Task: estimate the one-shot HSE06 on r²SCAN+rVV10 orbitals and geometries result for a Pca2_1 HfO2 (001) slab in vacuum (6 cation layers) (polar axis c, with 1 × (O²⁻ added on the positive face and O²⁻ taken off on the negative face) per 26 Å² cell, faces named by its polarization as cut) (remark: not checked against measurements; the film left that phase as it relaxed, and what it became depends on the search; rough, as the bare film leaves this phase).
Answer: formation energy per surface charge pair, referenced to the bare film (negative values are favorable) -0.001 eV